First-principles data

A two-dimensional crystal of platinum diselenide (parallel-stacked bilayer, Se on top of Pt) was studied in DFT-HSE06, where its ionization potential equals 5.7 eV.
A two-dimensional crystal of ordered In0.5Ga0.5S was studied in r2SCAN+D3(BJ) (remark: doubtful), where its ionization potential equals 6.8 eV.
A two-dimensional crystal of WSSe (parallel-stacked bilayer, Se on top of W) was studied in DFT-HSE06 (remark: doubtful), where its ionization potential equals 6.1 eV.
Within rSCAN, a two-dimensional crystal of molybdenum disulfide (2L, θ = 180°, S atop Mo) is found to have an ionization potential of 5.7 eV.
Within HSE06@PBE, a two-dimensional crystal of cadmium iodide is found to have an ionization potential of 6.9 eV.
Within DFT (LDA), a two-dimensional crystal of molybdenum ditelluride is found to have an ionization potential of 5.1 eV.
Within DFT-r2SCAN, a two-dimensional crystal of MoSeTe (2L, θ = 180°, Te atop Se) (remark: doubtful) is found to have an ionization potential of 5.7 eV.
A two-dimensional crystal of ordered In0.5Ga0.5O was studied in DFT-PBE (remark: doubtful), where its ionization potential equals 7.4 eV.
A sheet of Ge2SbBiSe5 was studied in DFT (LDA) (remark: doubtful), where its ionization potential equals 5.6 eV.
A sheet of BP (two layers, parallel, B over B) was studied in DFT-HSE06, where its ionization potential equals 5.1 eV.
A two-dimensional crystal of BiSbSe3 was studied in r2SCAN+D3(BJ) (remark: doubtful), where its ionization potential equals 5.8 eV.
Within PBE0@PBE, a two-dimensional crystal of HfSSe is found to have an ionization potential of 6.6 eV.
A two-dimensional crystal of VPO3 (bilayer, parallel stacking, O above subsurface O) was studied in PBE+D3(BJ) (remark: doubtful: the cells may be in different spin or electronic states, so their differences needn't come from the stated change), where its ionization potential equals 4.4 eV.
Within DFT (LDA), a two-dimensional crystal of tin disulfide (2L, θ = 180°, S aligned over a deeper S atom) is found to have an ionization potential of 6.8 eV.
Within r2SCAN+rVV10, a sheet of InGaSe2 (two layers, parallel, Se over In) (remark: doubtful) is found to have an ionization potential of 6.1 eV.
Within rev-vdW-DF2, a two-dimensional crystal of ordered In0.5Ga0.5Se0.5Te0.5 (2L, θ = 0°, Se-over-hollow registry) (remark: doubtful) is found to have an ionization potential of 4.9 eV.
Within HSE06@PBE, a two-dimensional crystal of ordered In0.5Ga0.5S0.5Se0.5 (2L, θ = 0°, S-over-hollow registry) (remark: doubtful) is found to have an ionization potential of 5.7 eV.
A sheet of GaSe (two layers, parallel, Se over Se) was studied in r2SCAN+D3(BJ), where its ionization potential equals 5.8 eV.
Within HSE03, a two-dimensional crystal of lead iodide is found to have an ionization potential of 6.8 eV.
A two-dimensional crystal of lead bromide (two monolayers in the same orientation, bromine above bromine) was studied in DFT-r2SCAN, where its ionization potential equals 7.3 eV.
A two-dimensional crystal of indium monotelluride (2L, θ = 180°, Te atop In) was studied in HSE03, where its ionization potential equals 5.3 eV.
A two-dimensional crystal of ordered In0.5Ga0.5Te (double layer, 180° relative rotation, Te facing a hollow of the other layer) was studied in PBE+D4 (remark: doubtful), where its ionization potential equals 4.8 eV.
A two-dimensional crystal of indium monoselenide was studied in DFT-HSE06, where its ionization potential equals 6.5 eV.
Within PW91, a two-dimensional crystal of SnBiSbTe4 (2L, θ = 180°, Te atop Sb) (remark: doubtful) is found to have an ionization potential of 4.9 eV.